| Crystal | Case | Method | Remark | Result |
|---|---|---|---|---|
| amorphous Si3N4 with 4.3 NH2 and 4.3 NH per nm² | reaction N-H* + HfCl4 → N-HfCl3* + HCl at a full inhibitor layer of acetic acid (bound by AcOH + NH2* → C2H3O2* + NH3; 4.3 per nm²), 1.16 nm² cell, gas at 10 Pa | transition-state theory on optB88-vdW//r2SCAN+rVV10 | not checked against measurements; its edge-sharing tetrahedra may be unusually reactive; one patch of a glass that a learned potential made; the slab has a lower form; with estimated vibrations | Arrhenius activation energy at 250 °C, relative to the adsorbed state 2.09 eV; log10 k_fwd (k_fwd in s⁻¹, adsorbed reactant) at 250 °C -7.0; log10 of the backward rate constant (s⁻¹) at 250 °C 13.0; log10 of the reaction probability per impingement at T = 250 °C -7.9 |
| bare W(110) | reaction MoO2Cl2 → MoOCl2* + O* at a full inhibitor layer of acetylacetone (enol) (bound by Hacac → C5H7O2* + ½ H2; 2.7 per nm²), 1.48 nm² cell, gas at 10 Pa | transition-state theory on rev-vdW-DF2//r2SCAN+rVV10 | not checked against measurements; from a constrained structure, not a true saddle; the rate leaves out the wait in a deeper state, so may be far too fast; the top may be a constrained point on the way into the layer; with estimated vibrations | Arrhenius activation energy at 400 °C, relative to the adsorbed state 0.55 eV; log10 k_fwd (k_fwd in s⁻¹, adsorbed reactant) at 400 °C 8.0; log10 of the backward rate constant (s⁻¹) at 400 °C -5.0; log10 of the reaction probability per impingement at T = 400 °C -5.6 |
| bare TiN(100) | reaction Mo(cht)(CO)3 → Mo(cht)(CO)2* + CO* (Mo(cht)(CO)3 = tricarbonyl(cycloheptatriene)molybdenum) at a full inhibitor layer of butylphosphonic acid (bound by BuPO3H2 → PC4H10O3* + ½ H2; 5.6 per nm²), 1.78 nm² cell, gas at 10 Pa | transition-state theory on rev-vdW-DF2//r2SCAN+rVV10 | not checked against measurements; a surface atom is drawn up, over an unknown barrier; from a constrained structure, not a true saddle; its electronic state is in doubt; with estimated vibrations | Arrhenius activation energy at 250 °C, relative to the adsorbed state 9.33 eV; log10 k_fwd (k_fwd in s⁻¹, adsorbed reactant) at 250 °C -79.0; log10 of the reaction probability per impingement at T = 250 °C -94.4 |
| clean molybdenum (110) surface | reaction Mo(CO)6 → Mo(CO)5* + CO* at a full inhibitor layer of butanethiol (bound by BuSH → C4H9S* + ½ H2; 5.9 per nm²), 1.54 nm² periodic slab, gas held at 10 Pa | transition-state theory on optB88-vdW//r2SCAN+rVV10 | not checked against measurements; a higher saddle may lie on the way; from a constrained structure, not a true saddle; the inhibitors move aside, over an unknown barrier; the top may be a constrained point on the way into the layer; with estimated vibrations | Arrhenius activation energy at 250 °C, relative to the adsorbed state 2.36 eV; log10 k_fwd (k_fwd in s⁻¹, adsorbed reactant) at 250 °C -12.4; log10 of the reaction probability per impingement at T = 250 °C -25.1 |
| a-SiO2 with an OH site density of 4.1 sites/nm² | reaction O-H* + HfCl4 → O-HfCl3* + HCl at a full inhibitor layer of benzotriazole (bound by benzotriazole + OH* → C6H4N3* + H2O; 2.1 per nm²), 1.45 nm² periodic slab, gas held at 10 Pa | transition-state theory on r2SCAN+rVV10 | not checked against measurements; one patch of a glass that a learned potential made; the slab has a lower form; with estimated vibrations | Arrhenius activation energy at 250 °C, relative to the adsorbed state 0.85 eV; log10 of the attempt frequency for reaction from the adsorbed state in s⁻¹ at 250 °C 13.1; log10 k_fwd (k_fwd in s⁻¹, adsorbed reactant) at 250 °C 4.9; log10 of the reaction probability per impingement at T = 250 °C -1.7 |
| clean copper (111) surface | reaction HfCl4 → HfCl3* + Cl* at a full inhibitor layer of 1,2,4-triazole (bound by triazole → C2H2N3* + ½ H2; 5.4 per nm²), 1.48 nm² periodic slab, gas held at 10 Pa | transition-state theory on rev-vdW-DF2//r2SCAN+rVV10 | not checked against measurements; from a constrained structure, not a true saddle; the inhibitors move aside, over an unknown barrier; with estimated vibrations | Arrhenius activation energy at 250 °C, relative to the adsorbed state 0.47 eV; log10 k_fwd (k_fwd in s⁻¹, adsorbed reactant) at 250 °C 8.6; log10 of the backward rate constant (s⁻¹) at 250 °C 6.5; log10 of the forward turnover frequency in s⁻¹ at 250 °C, neglecting the reverse reaction 4.1 |
| a-Ta2O5 with an OH site density of 4.7 sites/nm² | reaction O-H* + Ru(tmm)(CO)3 → O-Ru(CO)3(tmm·H)* (Ru(tmm)(CO)3 = tricarbonyl(trimethylenemethane)ruthenium) at a full inhibitor layer of trimethoxy(propyl)silane (bound by Si(nPr)(OMe)3 + H* → SiC5H13O2* + CH4O; 1.6 per nm²), 1.27 nm² periodic slab, gas held at 10 Pa | transition-state theory on rev-vdW-DF2//r2SCAN+rVV10 | not checked against measurements; a higher saddle may lie on the way; an unconfirmed saddle; one patch of a glass that a learned potential made; the slab has a lower form; with estimated vibrations | Arrhenius activation energy at 250 °C, relative to the adsorbed state 1.51 eV; log10 k_fwd (k_fwd in s⁻¹, adsorbed reactant) at 250 °C -1.3; log10 of the backward rate constant (s⁻¹) at 250 °C 1.6; log10 of the forward turnover frequency in s⁻¹ at 250 °C, neglecting the reverse reaction -9.8 |
| clean ruthenium (0001) surface | reaction RuO4 → RuO3* + O* at a full inhibitor layer of ethanethiol (bound by EtSH → C2H5S* + ½ H2; 6.3 per nm²), less one molecule per cell,, 1.57 nm² periodic slab, gas held at 10 Pa | transition-state theory on r2SCAN+rVV10 | not checked against measurements; an unconfirmed saddle; the inhibitors move aside, over an unknown barrier; with estimated vibrations | Arrhenius activation energy at 250 °C, relative to the adsorbed state 0.42 eV; log10 of the attempt frequency for reaction from the adsorbed state in s⁻¹ at 250 °C 13.2; log10 k_fwd (k_fwd in s⁻¹, adsorbed reactant) at 250 °C 9.2; log10 of the backward rate constant (s⁻¹) at 250 °C 1.3; log10 of the reaction probability per impingement at T = 250 °C 0.0 |
| bare amorphous HfO2 | reaction [C2H6N]* + MoO2Cl2 → Cl* + [C2H6N]MoO2Cl at a full inhibitor layer of (dimethylamino)trimethylsilane (bound by SiMe3(NMe2) → SiC3H9* + C2H6N*; 0.8 per nm²), 1.19 nm² cell, gas at 10 Pa | transition-state theory on r2SCAN+rVV10 | not checked against measurements; from a constrained structure, not a true saddle; one patch of a glass that a learned potential made; with estimated vibrations | Arrhenius activation energy at 400 °C, relative to the adsorbed state 1.24 eV; log10 of the attempt frequency for reaction from the adsorbed state in s⁻¹ at 400 °C 13.2; log10 k_fwd (k_fwd in s⁻¹, adsorbed reactant) at 400 °C 4.0; log10 of the reaction probability per impingement at T = 400 °C -2.1 |
| clean TiC(100) surface | reaction SiMe3(NMe2) → SiMe3* + NMe2* (SiMe3(NMe2) = (dimethylamino)trimethylsilane), 1.21 nm² periodic slab, gas held at 10 Pa | transition-state theory on rev-vdW-DF2//r2SCAN+rVV10 | this method missed its lab check on sticking probabilities | Arrhenius activation energy at 250 °C, relative to the adsorbed state 1.39 eV; log10 k_fwd (k_fwd in s⁻¹, adsorbed reactant) at 250 °C -2.6; log10 of the backward rate constant (s⁻¹) at 250 °C -1.4; log10 of the forward turnover frequency in s⁻¹ at 250 °C, neglecting the reverse reaction -9.2 |